Simulation summary

Crystal & System & Method & Remark & Result \\
\hline
OH-terminated amorphous SiO2 (4.1 OH nm⁻²) & dichlorobis(cyclopentadienyl)hafnium adsorbed on a full inhibitor layer of (dimethylamino)trimethylsilane (bound by SiMe3(NMe2) + H* → SiC3H9* + C2H7N; 2.8 per nm²), 1.45 nm² cell & r2SCAN+rVV10 & one patch of a glass that a learned potential made; the slab has a lower form & nearest-neighbour distance from the molecule's Cl to inhibitor H 2.82 angstrom; precursor Hf height above the top non-hydrogen atom of the undisturbed layer 2.1 angstrom; net Bader charge on the adsorbed molecule 0.01 e \\
clean ruthenium (0001) surface & trichloro(cyclopentadienyl)hafnium adsorbed on a full inhibitor layer of acetic acid (bound by AcOH → C2H3O2* + ½ H2; 7.6 per nm²), less one molecule per cell,, 1.57 nm² cell & r2SCAN+rVV10 & - & nearest-neighbour distance from the molecule's Cl to inhibitor H 2.55 angstrom; precursor Hf height above the top non-hydrogen atom of the undisturbed layer 2.8 angstrom; net Bader charge on the adsorbed molecule 0.02 e \\
clean copper (111) surface & trichloro(cyclopentadienyl)hafnium adsorbed on a full inhibitor layer of aniline (bound by aniline → C6H6N* + ½ H2; 5.4 per nm²), 1.48 nm² cell & r2SCAN+rVV10 & - & nearest-neighbour distance from the molecule's Cl to inhibitor H 2.85 angstrom; precursor Hf height above the top non-hydrogen atom of the undisturbed layer 4.0 angstrom; net Bader charge on the adsorbed molecule 0.00 e \\
clean platinum (111) surface & MoCl5 adsorbed on a full inhibitor layer of 3-hexyne (bound by hexyne → C6H9* + ½ H2; 3.0 per nm²), 1.67 nm² cell & r2SCAN+rVV10 & the adsorbed precursor is ionized, so this holds only at about one per cell & nearest-neighbour distance from the molecule's Cl to inhibitor H 2.65 angstrom; precursor Mo height above the top non-hydrogen atom of the undisturbed layer 2.0 angstrom; net Bader charge on the adsorbed molecule -0.76 e \\
clean C54-TiSi2(001) surface & MoCl5 adsorbed on a full inhibitor layer of butanethiol (bound by BuSH → C4H9S* + H*; 5.1 per nm²), 1.57 nm² cell & r2SCAN+rVV10 & the adsorbed precursor is ionized, so this holds only at about one per cell; the slab has a lower form & nearest-neighbour distance from the molecule's Cl to inhibitor H 2.64 angstrom; precursor Mo height above the top non-hydrogen atom of the undisturbed layer 1.8 angstrom; net Bader charge on the adsorbed molecule -0.69 e \\
a-Si3N4 surface bearing 4.3 NH2 groups and 4.3 NH groups per nm² & MoCl5 adsorbed on a full inhibitor layer of benzenethiol (bound by PhSH + NH2* → C6H5S* + NH3; 3.4 per nm²), 1.16 nm² cell & r2SCAN+rVV10 & one patch of a glass that a learned potential made; the slab has a lower form & nearest-neighbour distance from the molecule's Cl to inhibitor H 2.88 angstrom; precursor Mo height above the top non-hydrogen atom of the undisturbed layer 1.5 angstrom; net Bader charge on the adsorbed molecule -0.17 e \\
bare W(110) & MoCl5 adsorbed on a full inhibitor layer of butyltrihydroxysilane (bound by Si(nBu)(OH)3 → SiC4H11O3* + ½ H2; 5.4 per nm²), 1.48 nm² cell & r2SCAN+rVV10 & the adsorbed precursor is ionized, so this holds only at about one per cell & nearest-neighbour distance from the molecule's Cl to inhibitor H 2.66 angstrom; precursor Mo height above the top non-hydrogen atom of the undisturbed layer 1.9 angstrom; net Bader charge on the adsorbed molecule -0.71 e \\
clean molybdenum (110) surface & MoCl5 adsorbed on a full inhibitor layer of 1-octanethiol (bound by OctSH → C8H17S* + ½ H2; 5.9 per nm²), less one molecule per cell,, 1.54 nm² cell & r2SCAN+rVV10 & it binds more strongly between the inhibitors; the adsorbed precursor is ionized, so this holds only at about one per cell; the reference layer relaxed to a lower form & nearest-neighbour distance from the molecule's Cl to inhibitor H 2.83 angstrom; precursor Mo height above the top non-hydrogen atom of the undisturbed layer 2.3 angstrom; net Bader charge on the adsorbed molecule -0.55 e \\